Compound  System  Method  Remark  log₁₀(r(TiC(100))/r(SiO₂)), T = 150 °C
pristine TiC(100) against an amorphous SiO₂ surface carrying 4.1 OH groups per nm²  initial uptake of tetrakis(ethylmethylamido)hafnium with no inhibitor, precursor partial pressure 10 Pa  transition-state theory on optB88-vdW//r2SCAN+rVV10 (no better than guessing on published processes)  r2SCAN+rVV10 missed its lab check on sticking probabilities; first steps on ideal surfaces, not a film's selectivity; one patch of a glass that a learned potential made; the slab has a lower form; this approach missed its lab check on selectivity; uptake on SiO2 may be too high; uptake on TiC(100) may be too high  0.0